Calculated properties

Compound; Space group; Case; Theory; Remark; Result
Pt2GeSi; Pmn21; (100) surface, 7.3 Å film; PBEsol+SOC; -; D(E) averaged from about 0.2 eV below to about 0.2 eV above E_F 0.438 states/eV per atom
AgCd; -; (112̄0)-oriented slab, approximately 8 Å thick, with Au on the outermost Ag sites; PBEsol; -; D(E) averaged from about 0.2 eV below to about 0.2 eV above E_F 0.392 states/eV per atom
α-Ga (010) surface; -; d_slab = 3.9 Å; PBE; doubtful; D(E) averaged from about 0.2 eV below to about 0.2 eV above E_F 0.368 states/eV per atom
PdTe₂; -; (101̄0)-oriented slab, approximately 10 Å thick, with Se on the outermost Te sites; r²SCAN; -; D(E) averaged from about 0.2 eV below to about 0.2 eV above E_F 0.373 states/eV per atom
Cr (001) surface; Im3̄m; d_slab = 8.5 Å; PBEsol; doubtful; D(E) averaged from about 0.2 eV below to about 0.2 eV above E_F 1.352 states/eV per atom
ZrTa₂C₃ (101̄0) surface; P3̄m1; d_slab = 11.0 Å; optB88-vdW; -; D(E) averaged from about 0.2 eV below to about 0.2 eV above E_F 0.286 states/eV per atom
Pt₂Bi₃Sb (0001) surface; R3̄; d_slab = 4.0 Å; PBE; doubtful; D(E) averaged from about 0.2 eV below to about 0.2 eV above E_F 0.344 states/eV per atom
Ti4HgPbC2; P-6m2; (11-20) surface, 6.3 Å film; PBEsol; -; D(E) averaged from about 0.2 eV below to about 0.2 eV above E_F 0.970 states/eV per atom
Nb₂AsP; Imm2; -; PBEsol; doubtful; D(E) averaged from about 0.2 eV below to about 0.2 eV above E_F 0.199 states/eV per atom
Cu; -; (0001)-oriented slab, slab thickness of about 13 Å; SCAN; -; D(E) averaged from about 0.2 eV below to about 0.2 eV above E_F 0.337 states/eV per atom
TiTaRu2; P4/mmm; -; PBEsol; -; "D(E) averaged from about 0.2 eV below to about 0.2 eV above E_F 0.857 states/eV per atom; mean Fermi velocity ⟨v_F⟩ 3.083 10⁵ m/s"
NiAl; R-3m; (11-20) surface, 9.5 Å film; PBE; -; D(E) averaged from about 0.2 eV below to about 0.2 eV above E_F 0.588 states/eV per atom
CaAlSi; -; (11-20) film, about 10 Å thick (on the ordered crystal's own axes), with Sr for the outermost Ca; MS2; -; D(E) averaged from about 0.2 eV below to about 0.2 eV above E_F 0.418 states/eV per atom
LaI₂; I4/mmm; -; PBE+D3(BJ); -; "D(E) averaged from about 0.2 eV below to about 0.2 eV above E_F 0.387 states/eV per atom; mean Fermi velocity ⟨v_F⟩ 4.501 10⁵ m/s"
delafossite PtCoO₂ (112̄0) surface; -; d_slab = 8.6 Å; PBE; -; D(E) averaged from about 0.2 eV below to about 0.2 eV above E_F 0.556 states/eV per atom
HfWN₂ (112̄0) surface; P6̄m2; d_slab = 7.3 Å; PBEsol; -; D(E) averaged from about 0.2 eV below to about 0.2 eV above E_F 0.537 states/eV per atom
Ti₄Al₂CN; P3̄m1; -; PBE; -; D(E) averaged from about 0.2 eV below to about 0.2 eV above E_F 0.456 states/eV per atom
Ti; -; (10-10) film, about 13 Å thick, with Ta for the outermost Ti; r²SCAN; -; D(E) averaged from about 0.2 eV below to about 0.2 eV above E_F 1.273 states/eV per atom
RuCoSi₂; -; (001)-oriented slab, slab thickness of about 9 Å; PBEsol; -; D(E) averaged from about 0.2 eV below to about 0.2 eV above E_F 0.475 states/eV per atom
MoGeSi (100) surface; I4mm; d_slab = 4.9 Å; PBEsol; -; D(E) averaged from about 0.2 eV below to about 0.2 eV above E_F 0.564 states/eV per atom
InSn; C2/m; (010) surface, 10.1 Å film; PBE; -; D(E) averaged from about 0.2 eV below to about 0.2 eV above E_F 0.521 states/eV per atom
ReSSe; P3̄m1; two-dimensional (2D) nanosheet, thickness of 4 layers; optB88-vdW; -; D(E) averaged from about 0.2 eV below to about 0.2 eV above E_F 0.692 states/eV per atom
BaRhAgAs₂ (100) surface; I4̄m2; d_slab = 4.4 Å; PBEsol; -; D(E) averaged from about 0.2 eV below to about 0.2 eV above E_F 0.553 states/eV per atom
NiAgAl₂; C2/m; -; vdW-DF; -; "D(E) averaged from about 0.2 eV below to about 0.2 eV above E_F 0.381 states/eV per atom; mean Fermi velocity ⟨v_F⟩ 6.723 10⁵ m/s"